First-principles data

At the HISS level, Ti on Hf's site near the interface of monoclinic HfO2(001) on amorphous SiO2 (0.8 Å into the monoclinic HfO2 from interface 2, at a site bonded to 7 O) (remark: one site in one model; the same calculation in HSE06 missed its lab check) shows an ε(0/-1) − E_VBM (monoclinic HfO2) of 4.81 eV.